Simulation summary

RPBE gives GaSb (F-43m) (in biaxial tension in (100), equal strains in the plane, free along its normal) a mean in-plane true stress σ_∥ (biaxial ε = 0.8%) of 0.55 GPa, a mean in-plane true stress σ_∥ (biaxial ε = 2%) of 1.33 GPa, a mean in-plane true stress σ_∥ (biaxial ε = 4%) of 2.48 GPa, a mean in-plane true stress σ_∥ (biaxial ε = 6%) of 3.44 GPa, a mean in-plane true stress σ_∥ (biaxial ε = 8%) of 4.21 GPa and a mean in-plane true stress σ_∥ (biaxial ε = 10%) of 4.85 GPa.
DFT-r2SCAN gives ZnO (zinc oxide) (P6_3mc, #186) (WZ, isotropic in-plane tensile strain in (11-20), out-of-plane σ_zz = 0) a mean in-plane true stress σ_∥ (biaxial ε = 15%) of 18.0 GPa and a mean in-plane true stress σ_∥ (biaxial ε = 16%) of 18.7 GPa.
DFT-PBEsol predicts that Ru (ruthenium) (P6_3/mmc, #194) ((11-20) equi-biaxial tensile straining with free Poisson relaxation perpendicular to the plane) has a mean in-plane true stress σ_∥ (biaxial ε = 0.8%) of 5.68 GPa, a mean in-plane true stress σ_∥ (biaxial ε = 2%) of 13.6 GPa, a mean in-plane true stress σ_∥ (biaxial ε = 4%) of 24.8 GPa and a mean in-plane true stress σ_∥ (biaxial ε = 6%) of 33.8 GPa.